DFT results

According to r²SCAN, interstitial P in Al3Sc in Pm-3m (under 1 bar of P2, if no compound forms) (remark: not checked against measurements) has a common logarithm of the equilibrium P-to-host atom ratio in solid solution at 100 °C of -17.2, a common logarithm of the equilibrium P-to-host atom ratio in solid solution at 400 °C of -11.5 and a common logarithm of the equilibrium P-to-host atom ratio in solid solution at 800 °C of -8.8.
At the r²SCAN on r²SCAN+rVV10 geometries level, a surface Zr atom (bonded to 4 O and 2 F; 1.1 Å below the surface's top heavy atom; one of 4 alike) of fluorine-terminated m-ZrO2(001) with a bridging F density of 7.5 nm⁻² shows an initial-state Bader charge of Zr (no core hole) of 2.66 e and an atoms-in-molecules (AIM) charge on Zr with the core vacancy present and its charge counted of 2.74 e.
At the HSE06 level, O-deficient site (V_O) with added F close to the a-SiO2/a-InGaZnO4 interface (1.6 Å deep in a-SiO2, measured from interface 1) (remark: one site in one model; includes a wider rearrangement of the stack; not checked against measurements) shows an E_b(F) referenced to F interstitial 3.8 Å inside a-SiO2, bound > 0, E_F = E_V of a-InGaZnO4 of 1.42 eV, a binding energy of F relative to interstitial F at 3.8 Å into the amorphous SiO2, positive for bound, E_F at the a-InGaZnO4 midgap of 2.82 eV and a binding energy (positive if bound) relative to interstitial F 3.8 Å into the amorphous SiO2, Fermi level at the CBM of amorphous InGaZnO4 of 2.82 eV.
According to RPBE//rev-vdW-DF2, the reaction Ru(tmm)(CO)3* → Ru(tmm)(CO)2* + CO* on Ru(10-11) (tmm: trimethylenemethane) (remark: the saddle is mainly another motion than the bond's breaking) has a forward barrier E_a,fwd, referenced to the adsorbed reactant of 0.08 eV and an E_TS − E(gas-phase reactant) of -1.62 eV.
At the DD-r²SCAN + one-dimensional multiphonon theory with HSE06 coupling level, interstitial Hf in monoclinic HfO2 in P21/c (net spin 0 μB at charge +2 and 1 μB at charge +1) (remark: a lower electronic state was found; from an extrapolated curve; near or past the s-wave limit, so it only shows fast capture; such values missed their lab check badly, and real capture can be far faster) shows a σ_n (direct multiphonon, 300 K, q = +2) of 2.9e-16 cm².
At the harmonic transition-state theory on RPBE//rev-vdW-DF2 level, the dissociation of adsorbed MoO(OH)Cl2 into adsorbed MoO2Cl2 and H on Mo(110) shows a log10(k_1/s⁻¹), forward step, T = 200 °C of 9.3, a log10(k_1/s⁻¹), forward step, T = 300 °C of 9.9, a log10(k_1/s⁻¹), forward step, T = 400 °C of 10.4 and a log10 of the reverse rate coefficient in s⁻¹ per surface site at 300 °C, for unit coverages of the reacting species of 0.1.
According to HISS + transition-state theory with a kT/h prefactor, a Si DB (back bonds: 2 Ge, 1 O) near the HfO2/SiO2/Si0.75Ge0.25(001) interface (Si0.75Ge0.25 pseudomorphic to Si) (0.4 Å into the Si0.75Ge0.25 from interface 4, the lower (001) face of Si0.75Ge0.25 against SiO2, total charge -1, reaction: Si-H → bare Si + H in a nearby bond) (remark: one path at one site in one model; the bonds that change differ from those named; the same calculation in HSE06 missed its lab check) has a log10(k_rev/s⁻¹) with zero-point energy correction at 125 °C of 3.7 and a log10(k_rev/s⁻¹) with zero-point energy correction at 400 °C of 7.7.
At the ωB97X-D3(BJ) level, gaseous 4-FC6H4NH2 (name: 4-fluoroaniline) shows a bond length between N and H of 1.008 Å, a bond length between N and C of 1.402 Å, a smallest carbon-carbon bond distance of 1.390 Å, a longest bond distance R(C–C) of 1.403 Å, a bond length between C and H of 1.094 Å and a bond length between C and F of 1.356 Å.
According to B3LYP-D4/C-PCM, Si(SiH3)(SnH3)(OH)-H(aq) (before reaction begins at the bond denoted by the dash) has an internuclear distance of the scissile Si–H bond to the leaving group of 1.486 Å.
At the ωB97M-V//ωB97X-D3(BJ) level, gaseous Si(vinyl)F3 (name: trifluoro(vinyl)silane) shows a change in cation energy upon geometry optimization from the neutral structure of -0.67 eV.
At the DD-PBE0 on HSE06 geometries level, Zn on Ga's site next to Zn on Ga's site in InGaZnO4 in P2/m (Ga and Zn ordered in rows, charge 0, spin 1, about C2h symmetry, nucleus: Zn with 4 O at 1.93 to 2.01 Å, part of the defect, 2.01 Å from the atom with the most spin, mean of 2 alike) shows a site spin magnetisation (Voronoi-cell integration) of 0.018 electrons.
According to PBEsol, the Sb–vacancy pair moving on the Si sublattice in silicon-I (path: the lowest for long-range travel, charge -1) (remark: a rival form or path lies close; the same calculation in r2SCAN missed its lab check) has a lowest eigenvalue of the saddle-point elastic dipole tensor relative to the orientation-averaged ground state (positive for lattice expansion) of -11.5 eV, a middle principal value of the elastic dipole difference between the transition state and the orientational average of the ground state, positive for expansion of 0.0 eV and a largest eigenvalue of ΔP_ij = P_ij(saddle) − ⟨P_ij(ground state)⟩ averaged over orientations (positive for lattice expansion) of 0.2 eV.
At the LC-ωPBE-D3(BJ)/SMD//B3LYP-D4 level, the aqueous cleavage of the Si-O bond of SiF3-OSi(OSiH3)3 (a cluster model of SiO2) by H3PO4 (3 further explicit waters, etchant at 1 mol/L, associative path) (remark: this method missed its lab check; the change with temperature is unreliable) shows a log10(k_Eyring/s⁻¹) per bond at 80 °C with 1 mol/L etchant of 4.0 and a log10(k_Eyring/s⁻¹) per bond at 160 °C with 1 mol/L etchant of 3.6.
At the PBEsol level, aluminum atoms randomly occupying zirconium lattice sites in Al3Zr (zirconium trialuminide) in Pm-3m, No. 221 (defect-to-lattice-site ratio 5.8:100, corresponding to 23% of the zirconium positions) shows a minimum interatomic distance r_min for Zr-Zr pairs of 3.95 Å, a minimum interatomic distance r_min for Zr-Al pairs of 2.81 Å and a minimum interatomic distance r_min for Al-Al pairs of 2.76 Å.
According to HSE06, O vacancy in amorphous In–Ga–O with a cation ratio In:Ga of 1:1 (averaged over sites) (remark: a learned potential made the glass; not checked against measurements; the RPA puts such levels lower in energy; some of its traps are shallow in r2SCAN, and may ionise in a larger cell) has a (2+/0) charge transition level below the CBM of -0.26 eV, an energy separation E_C − E_T for the +2/0 transition, each charge state having made any downhill hop of -0.32 eV and a depth of the +2/0 charge-transition level below the conduction-band minimum, same site for both charge states of 0.03 eV.
According to r²SCAN+rVV10//rev-vdW-DF2, atomic H adsorbed on Ir(111) precovered with 2.5 (MeCp) per nm² (cell cross-section 1.61 nm^2) (remark: the same calculation in rev-vdW-DF2 missed its lab check on clean surfaces; the clean surface's cell may differ in width) has a change in adsorption energy relative to the clean surface (positive = weaker binding) of 0.05 eV.